Calculations on a H–vacancy defect pair (Hᵢ–V_{Ga}) in GaAs (charge 0, spin 1, about Cs symmetry, nucleus: As with 4 Ga at 2.45 to 2.47 Å, 4.04 Å from the atom with the most spin, mean of 2 alike) with DD-PBE0 on HSE06 geometries (remark: the ground state is unsure; the isotropic part lacks core polarization) yield an A_iso(⁷⁵As) of 4.55 MHz and a ⁷⁵As anisotropic HFCC (A∥ − A_iso)/2 of 8.24 MHz.